LaCI [C2/m] | PBE+D3(BJ) | formation energy -1.10 eV per atom
ordered W₀.₅Mo₀.₅Se₂ [C2/m], free-standing 2D crystal, thickness 1 layer | PBE+D3(BJ) | formation energy -0.51 eV per atom